Simulation summary

| Formula | Case | Functional | Remark | Reaction energy for dissociation into adsorbed fragments of 2 and 2 atoms [eV] |
|---|---|---|---|---|
| a 4-atom Nb cluster on bare Ge(100), with buckled dimers (p(2×2)) | lowest form found, unreacted with the surface | PBEsol | the same calculation in r2SCAN+rVV10 missed its lab check; an atom lies within the surface; rests on an intact structure that is metastable against reacting with the surface; the flat form isn't level | 2.18 |